formula; space group; system; method; result; experiment
ordered Si0.375Ge0.625; Pmm2, No. 25; under biaxial strain of +1.5% in the (100) plane, other dimensions fixed; r2SCAN meta-GGA; lowest ω_opt(Γ) (< 0 if imaginary) 89.19 cm^-1; -
PbAu4SiP4; Amm2, No. 38; -; PET-OMat-S (machine-learned potential); lowest ω_opt(Γ) (< 0 if imaginary) -50.77 cm^-1; -
antifluorite lithium oxide; -; (110) biaxial strain, ε = +1.2%; rigid-ion Morse (force field); lowest ω_opt(Γ) (< 0 if imaginary) 465.5 cm^-1; -
Li2TaSbO6; R3; +3% shear strain between [0001] and [11-20]; DFT (PBEsol); "lowest ω_opt(Γ) (< 0 if imaginary) 164.8 cm^-1; average high-frequency dielectric constant 4.640; mean long-wavelength refractive index 2.154"; -
ordered Mg0.5Zn0.5O; P4/mmm, No. 123; uniaxial [110] strain of +3%; DFT (PBEsol); "lowest ω_opt(Γ) (< 0 if imaginary) 145.1 cm^-1; average high-frequency dielectric constant 4.304"; -
Al2In3BN6; P31m, No. 157; uniaxial [0001] strain of +1%; DFT (PBE); lowest ω_opt(Γ) (< 0 if imaginary) 135.1 cm^-1; -
ordered MgSe0.75Te0.25; Cm, No. 8; -; SevenNet-0 (machine-learned potential); lowest ω_opt(Γ) (< 0 if imaginary) 49.67 cm^-1; -
PdCo; P-6m2, No. 187; uniaxial [0001] strain of -1.5%; DFT (PBEsol); lowest ω_opt(Γ) (< 0 if imaginary) 148.9 cm^-1; -
In4BAs2Sb3; Cm, No. 8; -; PET-OMat-S+D3(BJ) (machine-learned potential); lowest ω_opt(Γ) (< 0 if imaginary) 32.67 cm^-1; -
ordered Mg0.5Cd0.5CuO2; P3m1, No. 156; -; SevenNet-0 (machine-learned potential); lowest ω_opt(Γ) (< 0 if imaginary) 61.89 cm^-1; -
Rb2Mg2SbBi; P4mm; -; PET-MAD-S 1.6 (machine-learned potential); lowest ω_opt(Γ) (< 0 if imaginary) 59.83 cm^-1; -
ordered In0.5Al0.5P0.5Sb0.375As0.125; R3m, No. 160; (0001) biaxial strain, ε = -0.5%; DFT (PBE); lowest ω_opt(Γ) (< 0 if imaginary) 45.82 cm^-1; -
β-silicon carbide; -; uniaxial [110] strain of +1%; DFT (PBEsol); "lowest ω_opt(Γ) (< 0 if imaginary) 775.1 cm^-1; average high-frequency dielectric constant 7.090; mean long-wavelength refractive index 2.663"; "unstrained SiC (3C, F-43m): electronic permittivity 6.5; unstrained SiC (β (zincblende), F-43m): refractive index 2.63 (at 671 nm, lithium light)"
Co2NiAg; R3m; -; MACE-MPA-0 (machine-learned potential); lowest ω_opt(Γ) (< 0 if imaginary) 64.03 cm^-1; -
CoIrRuTa; Pmmm, No. 47; -; PET-OMat-S (machine-learned potential); lowest ω_opt(Γ) (< 0 if imaginary) 116.0 cm^-1; -
ordered W0.5Mo0.5Te2; P-6m2, No. 187; (0001) biaxial strain, ε = -0.75%; rev-vdW-DF2; lowest ω_opt(Γ) (< 0 if imaginary) 23.94 cm^-1; -
high quartz (silica); -; -; DFT-LDA; lowest ω_opt(Γ) (< 0 if imaginary) -84.89 cm^-1; -
germanium diiodide (GeI2); -; nanosheet; DFT (PBE); lowest ω_opt(Γ) (< 0 if imaginary) 67.16 cm^-1; -
bismuth oxyselenide (Bi2O2Se); I4/mmm, No. 139; under biaxial strain of +1.6% in the (001) plane, other dimensions fixed; DFT (PBEsol); lowest ω_opt(Γ) (< 0 if imaginary) 16.53 cm^-1; -
CsGeI3; R3m; +1% biaxial strain in the (11-20) plane; r2SCAN meta-GGA; "lowest ω_opt(Γ) (< 0 if imaginary) 15.69 cm^-1; average high-frequency dielectric constant 5.087; mean long-wavelength refractive index 2.255"; -
LiAgGa2; Fm-3m; -; vdW-DF2; lowest ω_opt(Γ) (< 0 if imaginary) 75.38 cm^-1; -
Cd3ZnS3Se; R3m; +2.4% biaxial strain in the (10-10) plane, other dimensions held; PET-OMat-S+D3(BJ) (machine-learned potential); lowest ω_opt(Γ) (< 0 if imaginary) 51.22 cm^-1; -
willemite-II silicon nitride; -; under biaxial strain of +2% in the (001) plane, other dimensions fixed; DFT (PBEsol); "lowest ω_opt(Γ) (< 0 if imaginary) 271.7 cm^-1; average high-frequency dielectric constant 4.817; mean long-wavelength refractive index 2.195; ne − no -0.008"; unstrained Si3N4 (amorphous): electronic permittivity 4.2, refractive index 2.02 (at 633 nm)
Sc2F3Cl3; P-6m2, No. 187; -; PET-MAD-S 1.6 (machine-learned potential); lowest ω_opt(Γ) (< 0 if imaginary) -184.2 cm^-1; -
Li3N; P6/mmm; -; DFT (PBEsol); lowest ω_opt(Γ) (< 0 if imaginary) -85.08 cm^-1; -
YSc2In2N5; Immm; -0.8% biaxial strain in the (001) plane; DFT (PBE); lowest ω_opt(Γ) (< 0 if imaginary) 94.11 cm^-1; -
pyrochlore Ta2Hg2O7; -; -; DFT (PBEsol); lowest ω_opt(Γ) (< 0 if imaginary) 41.00 cm^-1; -
NiSi2; Fm-3m; -; DFT-LDA; lowest ω_opt(Γ) (< 0 if imaginary) 312.2 cm^-1; -
CuNiCo2; P-6m2, No. 187; -; EAM (force field); lowest ω_opt(Γ) (< 0 if imaginary) 85.15 cm^-1; -
NbLaC2; P4/mmm, No. 123; lattice fixed to that of ScNbC2; DFT (PBE); lowest ω_opt(Γ) (< 0 if imaginary) -369.8 cm^-1; -
LiPC2O6; R32, No. 155; -; PET-OMat-S (machine-learned potential); lowest ω_opt(Γ) (< 0 if imaginary) -234.8 cm^-1; -
Zn3SSeTe; P3m1, No. 156; -; SevenNet-0 (machine-learned potential); lowest ω_opt(Γ) (< 0 if imaginary) -99.84 cm^-1; -